compound & symmetry & case & theory & remark & formation energy [eV] \\
\hline
I$_6$KRbSr$_2$ & R3, no. 146 & neutral Ar$_{\mathrm{i}}$, 30-atom host supercell, chemical potentials taken from the elemental phases & HSE06 & doubtful: it includes the strain energy of another functional's geometry & 0.4 \\